Simulation summary

| compound | space group | system | method | result |
|---|---|---|---|---|
| PtAg5 | P4/mmm | - | LDA | density of states within about 0.4 eV of the Fermi level 0.393 states/eV per atom |
| silver indium diselenide | R-3m | zinc substituting for indium (Zn_In), x_Zn = 14.3% | HSE06 | density of states within about 0.4 eV of the Fermi level 0.292 states/eV per atom |
| C15 TaV₂ | - | - | r2SCAN | density of states within about 0.4 eV of the Fermi level 1.388 states/eV per atom |
| Sc₄AgAl₃ | Pmmm | neutral aluminum-on-scandium antisite (Al_Sc) (next to 4 Ag and 4 Al), 32 atoms per supercell | HSE06 | density of states within about 0.4 eV of the Fermi level 0.453 states/eV per atom |
| Sc₄Ru₂PdGa | R-3m | copper substituting for ruthenium (Cu_Ru), sublattice concentration 1/8 | HSE06 | density of states within about 0.4 eV of the Fermi level 0.384 states/eV per atom |
| BaNiRuGe₂ | I-4m2 | - | HISS | density of states within about 0.4 eV of the Fermi level 0.227 states/eV per atom |
| Y₂Ir₃Zn | R-3m | neutral oxygen interstitial (Oᵢ), 24 atoms per supercell | r2SCAN | density of states within about 0.4 eV of the Fermi level 0.605 states/eV per atom |
| V₂ZnN | P6₃/mmc | neutral nitrogen-on-zinc antisite (N_Zn), 32 atoms per supercell | rev-vdW-DF2 | density of states within about 0.4 eV of the Fermi level 0.663 states/eV per atom |
| SrPtGa₃ | I4mm | zinc substituting for platinum (Zn_Pt), sublattice concentration 1/5 | HISS | density of states within about 0.4 eV of the Fermi level 0.331 states/eV per atom |
| rhombohedral vanadium(III) oxide | - | hydrogen substituting for oxygen (H_O), x_H = 8.33% | TM | density of states within about 0.4 eV of the Fermi level 0.563 states/eV per atom; spin polarisation near the Fermi level 68.49 %; net spin moment of the cell 17 μB; largest spin moment on one atom 2.033 μB |
| Ti₃In | Fm-3m | - | HSE06 | density of states within about 0.4 eV of the Fermi level 0.559 states/eV per atom; spin polarisation near the Fermi level -15.78 %; largest spin moment on one atom 1.744 μB |
| MgIrZn | Imma | - | r2SCAN+D3(BJ) | density of states within about 0.4 eV of the Fermi level 0.518 states/eV per atom |
| Ga₃B₁₅P₁₆O₂ | P3 | far configuration | r2SCAN | density of states within about 0.4 eV of the Fermi level 0.094 states/eV per atom |
| Ba₂IrO₄ | I4/mmm | bromine substituting for oxygen (Br_O) (next to 1 Ir), sublattice concentration 1/20 | HISS | density of states within about 0.4 eV of the Fermi level 0.130 states/eV per atom |
| FeCo₂₃Ni₆Cu₆ | P31m | - | v2-sregTM | density of states within about 0.4 eV of the Fermi level 0.824 states/eV per atom; spin polarisation near the Fermi level -62.35 %; largest spin moment on one atom 2.575 μB |
| Cr3Si-type trimolybdenum silicide | - | antimony substituting for silicon (Sb_Si), sublattice concentration 1/8 | LDA | density of states within about 0.4 eV of the Fermi level 0.506 states/eV per atom |